First-principles data

Q: What does PET-MAD-S 1.6+D3(BJ) (machine-learned potential) give for Al2GaN3 (P3m1, No. 156)?
A: The volume is 10.6 Å³/atom.

Task: estimate the DFT (LDA) result for ReTaB4 (P-6m2, No. 187).
Answer: volume 9.1 Å³/atom

Q: What does PET-OMAD-S+D3(BJ) (machine-learned potential) give for Zn2NBr (P3m1)?
A: The volume is 16.8 Å³/atom.

Q: What does SevenNet-0 (machine-learned potential) give for Fe2Li2PAs (P4mm, No. 99) (-1.5% strain applied along the [001] axis)?
A: The volume is 14.4 Å³/atom.